Calculated properties

When a neutral Ga vacancy in MgLaGa2Al in I-4m2 (25-atom cell) is calculated with HSE06 hybrid DFT, the density of states within about 0.4 eV of the Fermi level is 0.279 states/eV per atom.

We ran PET-OMat-S (machine-learned potential) on Co_Rh in Nb₃Rh in Pm3̄n (1 in every 8 substituted) and found that its substitution energy is 1.06 eV.

We ran BEEF-vdW on V_Y⁰ in YScCu in P31m (27-site supercell) and found that its density of states within about 0.4 eV of the Fermi level is 1.029 states/eV per atom.

We ran r2SCAN meta-GGA on V_Zn⁰ (site 3 of 5) in CuZn₁₅ in P6̄m2 (Zn-rich case, periodic cell with 48 atoms) and found that its formation energy is 0.12 eV.

We ran r2SCAN+D3(BJ)-ATM on S_O in La₂ZnO₂ in I4/mmm (1 in every 10 substituted) and found that its density of states within about 0.4 eV of the Fermi level is 0.439 states/eV per atom.

When a (110) slab of Sr₃Mg₂ in P4/mmm (11.8 Å slab) is calculated with r2SCAN meta-GGA, the work function is 2.77 eV.

We ran vdW-DF-cx on Brᵢ⁰ in Ba₄PtPdBr₂ in P2/m (32-site supercell) and found that its density of states within about 0.4 eV of the Fermi level is 0.490 states/eV per atom.

When Cu_Bi in bismuth oxytelluride (Bi₂O₂Te) in I4/mmm (1 in every 10 substituted) is calculated with DFT (PBEsol), the density of states within about 0.4 eV of the Fermi level is 0.213 states/eV per atom, the spin polarisation near the Fermi level is -13.24 %, the net spin moment of the cell is 0.955 μB and the largest spin moment on one atom is 0.521 μB.

When a neutral La vacancy (next to 4 Ag, 8 La and 1 Sr) in SrLa2Ag in P4mm (32-atom cell) is calculated with r2SCAN+SOC, the density of states within about 0.4 eV of the Fermi level is 1.130 states/eV per atom.

When Mn_Al in 211 MAX phase Ti₂AlC (dopant: Mn, 12.5%) is calculated with PBEsol+DMFT, the largest lasting moment of a d shell in the paramagnet is 3.543 μB and the largest instantaneous moment of a d shell is 3.688 μB.

We ran HISS on a (110) slab of SrHN in I4mm (10.6 Å slab) (remark: doubtful: it includes the strain energy of another functional's geometry) and found that its surface energy is 0.22 J/m².

We ran r2SCAN+D3(BJ) on a sheet of HfZrSe2Te2 in Pm (2 layers) (remark: doubtful) and found that its ionization energy is 5.05 eV.

We ran HSE06 hybrid DFT on the (11-20) surface of ScInS2 in P63/mmc (3.7 Å film) and found that its mean distance to the nearest neighbour is 2.572 Å, its distance between the film's outermost nuclei is 2.413 Å and its shortest distance between two atoms is 2.441 Å.

When a neutral Ni-on-Ti antisite in TiNi4Au in F-43m (24-atom cell, from the pure elements) is calculated with r2SCAN meta-GGA, the formation energy is 3.29 eV.

We ran DFT (PBEsol) on Au substituting for Ga (site 1 of 3) in La2InGa4Al3 in P-4m2 (1 in 12) (remark: doubtful: it relaxed to a cell whose proportions differ from the given one's by over 8%) and found that its density of states within about 0.4 eV of the Fermi level is 0.432 states/eV per atom.

We ran DFT-LDA on K₄CdBi₂ in R3̄m (remark: doubtful: it includes the strain energy of another functional's geometry) and found that its formation energy is -0.37 eV per atom.

When Pd substituting for Ni (site 2 of 2) in RuNi4Si10 in C2/m (1 in 12) is calculated with HSE06 hybrid DFT, the density of states within about 0.4 eV of the Fermi level is 0.191 states/eV per atom.

We ran DFT (PBEsol) on V_Ga⁰ in rhombohedral perovskite lanthanum gallate (30-site supercell) and found that its net spin moment of the cell is 3 μB and its largest spin moment on one atom is 0.318 μB.

We ran HSE06+D3(BJ) on P_Se (site 1 of 2) in 4Hb-tantalum diselenide (1 in every 24 substituted) and found that its substitution energy is 0.87 eV.

When a thin film exposing the (100) face of Sc₂Ni₆Si (film thickness ~8 Å, plane indexed on the ordered lattice, Co replacing the outermost Ni atoms) is calculated with vdW-DF-cx, the density of states within about 0.2 eV of the Fermi level is 1.058 states/eV per atom, the spin polarisation near the Fermi level is -43.07 % and the largest spin moment on one atom is 0.844 μB.

When Ge substituting for In in Y6RuIn2 in P31m (1 in 6) is calculated with DFT (PBEsol), the substitution energy is -1.00 eV.

When a (101̄0) slab of Ti₆ZnAs₂ in P6̄2m (5.9 Å slab) is calculated with HSE06 hybrid DFT (remark: doubtful: it includes the strain energy of another functional's geometry), the surface energy is 2.15 J/m².

When Te_Br (5-fold site) in CsBeBr₃ in C2/m (1 in every 24 substituted) is calculated with MS-B86bl (remark: doubtful: it includes the strain energy of another functional's geometry), the substitution energy is 2.56 eV.

We ran r2SCAN meta-GGA on Au_Pd (next to 8 Pd and 4 W) in WPd₇ in I4/mmm (1 in every 28 substituted) and found that its density of states within about 0.4 eV of the Fermi level is 0.782 states/eV per atom.

We ran DFT (PBEsol) on Cd_Mg (site 1 of 3) in Mg₃Zr₂Ga₃ in Pmmm (1 in every 12 substituted) and found that its substitution energy is -0.18 eV.

We ran HSE06 hybrid DFT on Fe_Co in full-Heusler HfCo₂Sn (1 in every 16 substituted) (remark: doubtful: it includes the strain energy of another functional's geometry) and found that its substitution energy is 1.68 eV.

When Vac_V⁰ (8-fold site) in V₅P₃ in P6₃/mcm (P-rich case, periodic cell with 32 atoms) is calculated with DFT-LDA (remark: doubtful: it includes the strain energy of another functional's geometry), the formation energy is 0.18 eV.

When Sc₅As₃Se₃ in Pmm2 is calculated with DFT (PBEsol) (remark: doubtful), the hole mass (harmonic mean over directions) is 1.700 m_e.

When a (010) slab of BiMnSe₃ in P2₁/m (3.6 Å slab) is calculated with DFT (PBEsol), the surface energy is 0.34 J/m².

When As_Bi in Au₄InBiSb₂ in I4/mmm (1 in every 4 substituted) is calculated with PET-OMAD-S (machine-learned potential), the substitution energy is 0.14 eV.

When a (010) slab of RuIr₂Co in Cm (5.4 Å slab) is calculated with DFT (PBEsol), the mean distance to the nearest neighbour is 2.496 Å, the distance between the film's outermost nuclei is 3.834 Å and the shortest distance between two atoms is 2.465 Å.

When YPd₃Al₂ in P6₃/mmc is calculated with optPBE-vdW, the density of states within about 0.4 eV of the Fermi level is 0.458 states/eV per atom.